[RPBE] Ru/Ta(110) (single adatom) (remark: the same calculation in r2SCAN+rVV10 missed its lab check on barriers): adatom migration barrier for hopping in the most favorable direction = 0.649 eV
[RPBE] Ru/Mo(211) (single adatom) (remark: the same calculation in r2SCAN+rVV10 missed its lab check on barriers): adatom migration barrier for hopping in the most favorable direction = 0.568 eV, hopping diffusion barrier along the second easiest direction = 1.601 eV, energy barrier for the exchange mechanism with a surface atom = 1.301 eV
[r²SCAN+rVV10] isolated Ir adatom on Ru(0001) under 1.5% biaxial compressive strain (remark: not checked against measurements): adatom migration barrier for hopping in the most favorable direction = 0.464 eV
[RPBE] W/Rh(111) (single adatom) (remark: the same calculation in r2SCAN+rVV10 missed its lab check on barriers): adatom migration barrier for hopping in the most favorable direction = 0.435 eV
[r²SCAN+rVV10] single Ir atom adsorbed on the Ti(0001) surface at a biaxial tensile strain of 3% (remark: not checked against measurements): adatom migration barrier for hopping in the most favorable direction = 0.197 eV
[RPBE] isolated Mo adatom on clean β-Mo2N(001) (remark: the same calculation in r2SCAN+rVV10 missed its lab check on barriers; the adatom is metastable, as it's lower once it enters or rearranges the surface): adatom migration barrier for hopping in the most favorable direction = 0.596 eV
[r²SCAN+rVV10] one Mo atom adsorbed on Cu(100) containing 25 at.% Mo in the topmost layer (remark: not checked against measurements; the added element's arrangement is assumed): adatom migration barrier for hopping in the most favorable direction = 1.097 eV, energy barrier for the exchange mechanism with a surface atom = 0.325 eV
[RPBE] isolated W adatom on W(110) with in-surface Ta at a concentration of 1/4 ML (remark: not checked against measurements; the added element's arrangement is assumed): adatom migration barrier for hopping in the most favorable direction = 1.533 eV
[PBEsol] isolated Ru adatom on Ir(111) covered with 0.25 ML of S (remark: not checked against measurements; functionals disagree on its spin; the added element's arrangement is assumed): adatom migration barrier for hopping in the most favorable direction = 0.654 eV
[RPBE] isolated Ni adatom on 2 ML of pseudomorphic Ni on Co(0001) (remark: not checked against measurements; the added element's arrangement is assumed): adatom migration barrier for hopping in the most favorable direction = 0.082 eV
[rev-vdW-DF2] single ruthenium adatom on the (111) surface of TiN with a full monolayer of fluorine where the next nitrogen layer would be (remark: the same calculation in r2SCAN+rVV10 missed its lab check on barriers; an idealized termination): adatom migration barrier for hopping in the most favorable direction = 1.093 eV